| crystal | case | method | remark | result |
|---|---|---|---|---|
| Ge–Si oxidation by Br<sub>2</sub>(aq) in SiGe modeled as the GeH<sub>2</sub>(SiH<sub>3</sub>)-SiH<sub>3</sub> cluster | +3 explicit H2O, 1 M etchant, 1-step oxidation | r2SCAN-D4/SMD//B3LYP-D4 | this method missed its lab check | free energy of the pre-reaction complex with respect to the isolated reactants at 25 °C 27.4 kJ mol⁻¹; free-energy barrier from the separated reactants for formation of the Ge–Br and Si–Br bonds with cleavage of the Ge–Si and Br–Br bonds at 25 °C 69.4 kJ mol⁻¹; product-complex free energy at 25 °C, referenced to the free reactants -245.4 kJ mol⁻¹ |
| HF cleavage of the Si-O bond in Si(CH<sub>2</sub>OH)(OH)<sub>2</sub>-OSiH<sub>3</sub>, a cluster model of a low-k film or silane monolayer, in aqueous solution | microsolvated by 3 extra waters, 1 mol/L etchant, associative route | r2SCAN-D4/SMD//B3LYP-D4 | this method missed its lab check | free energy of the pre-reaction complex with respect to the isolated reactants at 25 °C 10.8 kJ mol⁻¹; free energy of the Si–F bond-forming transition state TS1 relative to the isolated reactants at 25 °C 39.0 kJ mol⁻¹; ΔG of the first intermediate (adduct) vs. separated reactants at 25 °C 29.0 kJ mol⁻¹; relative Gibbs energy of TS2 (2 H transfers, 25 °C, separated reactants = 0) 28.9 kJ mol⁻¹; relative Gibbs energy of the adduct INT2 (25 °C, separated reactants as zero) 31.8 kJ mol⁻¹; free energy of the third transition state (Si-O bond breaking) with respect to the isolated reactants at 25 °C 37.1 kJ mol⁻¹ |